DFT results

[r2SCAN] FeNiSi2 (P2_1), +2% strain applied along the [100] axis: computed electronic band gap = 0.0 eV